{"compound": "Hf₂ZrNbN₄ (hafnium zirconium niobium nitride)", "space_group": "Cmmm", "system": "Cl dopant on a N site (Cl_{N}) (next to 4 Hf, 1 Nb and 1 Zr), sublattice concentration 1/16", "method": "DFT (PBEsol)", "a-axis lattice constant [Å]": 6.386, "unit cell dimension b [Å]": 9.059, "c-axis length [Å]": 3.209, "average of the 6 shortest interatomic distances from the doping site [Å]": 2.485, "change in average atomic volume [%]": 3.021}
{"compound": "Be₂Co₄GaGe (beryllium cobalt gallium germanide)", "space_group": "R3̄m", "system": "(112̄0) surface plane, 7.7 Å thick", "method": "DFT (PBEsol)", "average DOS within approximately ±0.2 eV of the Fermi level [states/eV per atom]": 0.831}
{"compound": "Cr3Si", "space_group": "Fm-3m", "system": "Mo substituting for Cr (next to 4 Cr and 4 Si), 1 in 24", "method": "PET-OMat-S (machine-learned potential)", "ΔE_sub [eV]": 0.6}
{"compound": "KNaAlGaTe₄", "space_group": "I222", "method": "rev-vdW-DF2", "average volume per atom [Å^3/atom]": 30}